Calculations on the 99Ru Mössbauer effect in Y4RuPd2 in R-3m, no. 166 with DFT (r2SCAN) yield a Ru isomer shift δ (vs. Ru metal) of -0.04 mm/s, an eQV_zz(Ru) of 0.11 mm/s, a principal component of the electric field gradient at the ruthenium site of 1.44 ×10²¹ V/m² and a η of the EFG at Ru of 0.00.
Calculations on the 99Ru Mössbauer spectrum of MgTiRuIr in F-43m with DFT (r2SCAN) yield a Ru isomer shift δ (vs. Ru metal) of -0.26 mm/s and an eQV_zz(Ru) of 0.00 mm/s.
With DFT (r2SCAN), we obtain for the 99Ru Mössbauer effect in GdPaRu2 in P4/mmm, no. 123 a Ru isomer shift δ (vs. Ru metal) of -0.02 mm/s, an eQV_zz(Ru) of -0.13 mm/s, a principal component of the electric field gradient at the ruthenium site of -1.69 ×10²¹ V/m² and a η of the EFG at Ru of 0.00.
Calculations on the 99Ru Mössbauer effect in PrCu3Ru4O12 in Im-3, no. 204 with DFT (r2SCAN) yield a Ru isomer shift δ (vs. Ru metal) of -0.36 mm/s, an eQV_zz(Ru) of 0.28 mm/s, a principal component of the electric field gradient at the ruthenium site of 3.63 ×10²¹ V/m² and a η of the EFG at Ru of 0.99.
Calculations on the 99Ru Mössbauer spectrum of NaNd2RuO6 in P21/c with DFT (r2SCAN) yield a Ru isomer shift δ (vs. Ru metal) of 0.09 mm/s, an eQV_zz(Ru) of 0.16 mm/s, a principal component of the electric field gradient at the ruthenium site of 2.03 ×10²¹ V/m² and a η of the EFG at Ru of 0.23.
With DFT (r2SCAN), we obtain for the 99Ru Mössbauer effect in ordered RuGa0.5Al0.5 in Fm-3m, no. 225 a Ru isomer shift δ (vs. Ru metal) of -0.49 mm/s and an eQV_zz(Ru) of 0.00 mm/s.
With DFT (r2SCAN), we obtain for the 99Ru Mössbauer effect in CaRuRhC2 in I-4m2, no. 119 a Ru isomer shift δ (vs. Ru metal) of -0.30 mm/s, an eQV_zz(Ru) of 0.62 mm/s, a principal component of the electric field gradient at the ruthenium site of 8.00 ×10²¹ V/m² and a η of the EFG at Ru of 0.00.
With DFT (r2SCAN), we obtain for the 99Ru Mössbauer effect in Sc4RuIr2 in R-3m, no. 166 a Ru isomer shift δ (vs. Ru metal) of -0.20 mm/s, an eQV_zz(Ru) of 0.07 mm/s, a principal component of the electric field gradient at the ruthenium site of 0.96 ×10²¹ V/m² and a η of the EFG at Ru of 0.00.
With DFT (r2SCAN), we obtain for the 99Ru Mössbauer effect in Ce2Ru2Pb in Cmmm, no. 65 a Ru isomer shift δ (vs. Ru metal) of -0.09 mm/s, an eQV_zz(Ru) of -1.24 mm/s, a principal component of the electric field gradient at the ruthenium site of -16.1 ×10²¹ V/m² and a η of the EFG at Ru of 0.32.
Calculations on the 99Ru Mössbauer effect in KAg2RuBr8 in P-1, no. 2 with r2SCAN+rVV10 yield a Ru isomer shift δ (vs. Ru metal) of -0.51 mm/s, an eQV_zz(Ru) of 1.24 mm/s, a principal component of the electric field gradient at the ruthenium site of 16.0 ×10²¹ V/m² and a η of the EFG at Ru of 0.48.
Calculations on the 99Ru Mössbauer effect in LaRuIn4 in Pmma, no. 51 with DFT (r2SCAN) yield a Ru isomer shift δ (vs. Ru metal) of -0.56 mm/s and an eQV_zz(Ru) of -0.02 mm/s.
With DFT (r2SCAN), we obtain for the 99Ru Mössbauer effect in Sc2Mg3Ru in P4/mmm, no. 123 a Ru isomer shift δ (vs. Ru metal) of 0.01 mm/s, an eQV_zz(Ru) of 0.52 mm/s, a principal component of the electric field gradient at the ruthenium site of 6.73 ×10²¹ V/m² and a η of the EFG at Ru of 0.00.
With DFT (r2SCAN), we obtain for the 99Ru Mössbauer spectrum of NiRuAl2 in P4/mmm a Ru isomer shift δ (vs. Ru metal) of -0.41 mm/s, an eQV_zz(Ru) of -0.06 mm/s, a principal component of the electric field gradient at the ruthenium site of -0.74 ×10²¹ V/m² and a η of the EFG at Ru of 0.00.
Calculations on the 99Ru Mössbauer effect in Nb2V3Ru in R-3m, no. 166 with DFT (r2SCAN) yield a Ru isomer shift δ (vs. Ru metal) of 0.38 mm/s, an eQV_zz(Ru) of 0.13 mm/s, a principal component of the electric field gradient at the ruthenium site of 1.65 ×10²¹ V/m² and a η of the EFG at Ru of 0.00.
Calculations on the 99Ru Mössbauer effect in LaRuZnGa2 in P4/mmm, no. 123 with DFT (r2SCAN) yield a Ru isomer shift δ (vs. Ru metal) of -0.23 mm/s, an eQV_zz(Ru) of -0.05 mm/s, a principal component of the electric field gradient at the ruthenium site of -0.61 ×10²¹ V/m² and a η of the EFG at Ru of 0.00.
With DFT (r2SCAN), we obtain for the 99Ru Mössbauer spectrum of YScRuIn in P4mm a Ru isomer shift δ (vs. Ru metal) of -0.11 mm/s, an eQV_zz(Ru) of 0.33 mm/s, a principal component of the electric field gradient at the ruthenium site of 4.24 ×10²¹ V/m² and a η of the EFG at Ru of 0.00.
Calculations on the 99Ru Mössbauer spectrum of LaMnRuSi2 in I-4m2 with DFT (r2SCAN) yield a Ru isomer shift δ (vs. Ru metal) of -0.28 mm/s, an eQV_zz(Ru) of -0.08 mm/s, a principal component of the electric field gradient at the ruthenium site of -0.99 ×10²¹ V/m² and a η of the EFG at Ru of 0.00.
Calculations on the 99Ru Mössbauer spectrum of Y2Ru2Ge in C2/c with DFT (r2SCAN) yield a Ru isomer shift δ (vs. Ru metal) of 0.05 mm/s, an eQV_zz(Ru) of -0.50 mm/s, a principal component of the electric field gradient at the ruthenium site of -6.40 ×10²¹ V/m² and a η of the EFG at Ru of 0.55.
Calculations on the 99Ru Mössbauer effect in UPuFeRu in F-43m, no. 216 with DFT (r2SCAN) yield a Ru isomer shift δ (vs. Ru metal) of 0.00 mm/s and an eQV_zz(Ru) of 0.00 mm/s.
Calculations on the 99Ru Mössbauer spectrum of Nb6CrRu in I4/mmm with DFT (r2SCAN) yield a Ru isomer shift δ (vs. Ru metal) of 0.14 mm/s, an eQV_zz(Ru) of -0.18 mm/s, a principal component of the electric field gradient at the ruthenium site of -2.31 ×10²¹ V/m² and a η of the EFG at Ru of 0.00.
Calculations on the 99Ru Mössbauer effect in YRuCuGe2 in I-4m2, no. 119 with DFT (r2SCAN) yield a Ru isomer shift δ (vs. Ru metal) of -0.46 mm/s, an eQV_zz(Ru) of -0.40 mm/s, a principal component of the electric field gradient at the ruthenium site of -5.11 ×10²¹ V/m² and a η of the EFG at Ru of 0.02.
Calculations on the 99Ru Mössbauer spectrum of SrRuIrGe2 in I-4m2 with DFT (r2SCAN) yield a Ru isomer shift δ (vs. Ru metal) of -0.54 mm/s, an eQV_zz(Ru) of 0.14 mm/s, a principal component of the electric field gradient at the ruthenium site of 1.79 ×10²¹ V/m² and a η of the EFG at Ru of 0.00.
Calculations on the 99Ru Mössbauer effect in Ca2RuZn2 in Immm, no. 71 with DFT (r2SCAN) yield a Ru isomer shift δ (vs. Ru metal) of -0.31 mm/s, an eQV_zz(Ru) of 0.45 mm/s, a principal component of the electric field gradient at the ruthenium site of 5.83 ×10²¹ V/m² and a η of the EFG at Ru of 0.27.
With DFT (r2SCAN), we obtain for the 99Ru Mössbauer effect in PdRuF6 in P-31c, no. 163 a Ru isomer shift δ (vs. Ru metal) of -0.34 mm/s, an eQV_zz(Ru) of 1.49 mm/s, a principal component of the electric field gradient at the ruthenium site of 19.2 ×10²¹ V/m² and a η of the EFG at Ru of 0.70.